Within r2SCAN+rVV10, Pd2SnTe3 in P-3m1 is found to have an elastic stiffness constant C11 of 104 GPa, an elastic stiffness constant C12 of 44.6 GPa, an elastic stiffness constant C13 of 48.3 GPa, an elastic stiffness constant C33 of 71.6 GPa, an elastic stiffness constant C44 of 32.9 GPa and an elastic stiffness constant C14 of 17.4 GPa.
Within r2SCAN+rVV10, monoclinic Ba6Sb2AsN in P2_1/c is found to have an elastic stiffness constant C44 of 17.7 GPa, an elastic stiffness constant C55 of 15.2 GPa, an elastic stiffness constant C66 of 15.7 GPa, an elastic stiffness constant C15 of 1.3 GPa, an elastic stiffness constant C25 of 2.2 GPa and an elastic stiffness constant C35 of -4.1 GPa.
Within r2SCAN, monoclinic Fe5RuAl6 in P2/m is found to have an elastic stiffness constant C44 of 121 GPa, an elastic stiffness constant C55 of 86.9 GPa, an elastic stiffness constant C66 of 128 GPa, an elastic stiffness constant C15 of -34.2 GPa, an elastic stiffness constant C25 of 7.6 GPa and an elastic stiffness constant C35 of -15.1 GPa.
Within r2SCAN+rVV10, triclinic K4Ta2S11 in P-1 is found to have an elastic stiffness constant C45 of 0.3 GPa, an elastic stiffness constant C46 of -1.5 GPa and an elastic stiffness constant C56 of 0.3 GPa.
hexagonal ZrTiAsP in P6_3mc was studied in r2SCAN, where its elastic stiffness constant C11 equals 217 GPa, its elastic stiffness constant C12 equals 82.7 GPa, its elastic stiffness constant C13 equals 93.9 GPa, its elastic stiffness constant C33 equals 244 GPa and its elastic stiffness constant C44 equals 126 GPa.
Within r2SCAN, AgGa5Al4 in C2/m is found to have an elastic stiffness constant C46 of 4.3 GPa.
tetragonal TaCuAu2 in P4/mmm was studied in r2SCAN, where its elastic stiffness constant C11 equals 242 GPa, its elastic stiffness constant C12 equals 140 GPa, its elastic stiffness constant C13 equals 170 GPa, its elastic stiffness constant C33 equals 199 GPa, its elastic stiffness constant C44 equals 101 GPa and its elastic stiffness constant C66 equals 54.1 GPa.
Mn3Ta2S8 in Pbam was studied in r2SCAN, where its elastic stiffness constant C44 equals 18.9 GPa, its elastic stiffness constant C55 equals 18.6 GPa and its elastic stiffness constant C66 equals 32.0 GPa.